Computed values

* MoWS6 (C2/m): PET-MAD-S 1.6 (machine-learned potential) (remark: doubtful: the cell and its end members may not have kept one structure) MoS3–WS3 mixing energy (Imma endmembers as reference) -0.583 meV per atom